First-principles data

Formula	Space group	Functional	r2SCAN electron mean free path at room temperature [nm]
BaMg5Sn2	Immm, No. 71	phonons alone in r2SCAN, at 300 K	9.2